1. wurtzite AlN [P6_3mc, hexagonal], (Zr_Al + Ti_Al) complex, charge +1, spin 1/2, about Cs symmetry, nucleus: N with 2 Al at 1.87 Å, 1 Zr at 2.03 Å and 1 Ti at 2.07 Å, 2.07 Å from the atom with the most spin: r2SCAN on HSE06 geometries ¹⁴N quadrupole coupling constant e²qQ/h -1.04 MHz, Voronoi spin population of the atom 0.044 electrons
2. hexagonal BN, Be_B, at the measured lattice, charge 0, spin 1/2, about C2v symmetry, nucleus: N with 3 B at 1.44 to 1.45 Å, 4.24 Å from the atom with the most spin: r2SCAN on HSE06 geometries ¹⁴N quadrupole coupling constant e²qQ/h 0.41 MHz, Voronoi spin population of the atom 0.052 electrons
3. wurtzite GaN [P63mc], Zn on Ga's site next to Zn on Ga's site, charge -1, spin 1/2, about Cs symmetry, nucleus: N with 3 Ga at 1.92 to 1.93 Å and 1 Zn at 2.02 Å, 3.21 Å from the atom with the most spin, mean of 2 alike: PBEsol on HSE06 geometries (remark: the sign means little, as η is near 1) ¹⁴N quadrupole coupling constant e²qQ/h 0.39 MHz
4. beta-Si3N4, (Si_N + Si_N) complex, charge +1, spin 1/2, on the N site with 3 Si at a mean 1.73 Å and the N site with 3 Si at a mean 1.73 Å, about C3 symmetry, nucleus: N with 3 Si at 1.78 Å, 2.94 Å from the atom with the most spin: r2SCAN on HSE06 geometries (remark: this charge is never the stable one) ¹⁴N quadrupole coupling constant e²qQ/h -1.51 MHz, Voronoi spin population of the atom 0.057 electrons